We ran r2SCAN shifted to the HSE06 gap on Tl2SrV2O7 (space group R32) and found that its zero-frequency electronic refractive index is 2.06, its ε_inf is 4.25, its refractive index at 589 nm is 2.14, its birefringence Δn at long wavelengths is 0.167, its birefringence value (Δn) at λ = 589 nm is 0.191 and its Abbe number (νd) is 18. We ran r2SCAN+rVV10 shifted to the HSE06 gap on (N2H6)(BF4)2 (space group P-1) and found that its zero-frequency electronic refractive index is 1.39, its ε_inf is 1.94, its refractive index at 589 nm is 1.40, its birefringence Δn at long wavelengths is 0.018, its birefringence value (Δn) at λ = 589 nm is 0.018 and its Abbe number (νd) is 140. When monoclinic PbMgAt4 (space group C2/m) is calculated with r2SCAN shifted to the HSE06 gap + spin-orbit coupling, the zero-frequency electronic refractive index is 2.71, the ε_inf is 7.35, the refractive index at 589 nm is 3.39, the birefringence Δn at long wavelengths is 0.199, the birefringence value (Δn) at λ = 589 nm is 0.336 and the energy at which direct absorption first reaches 1 per micrometre is 1.76 eV. We ran r2SCAN shifted to the HSE06 gap on Cu2MgSe2 (space group Pnnm) and found that its zero-frequency electronic refractive index is 2.88, its ε_inf is 8.30, its refractive index at 589 nm is 3.02, its birefringence Δn at long wavelengths is 0.019, its birefringence value (Δn) at λ = 589 nm is 0.034 and its energy at which direct absorption first reaches 1 per micrometre is 1.18 eV.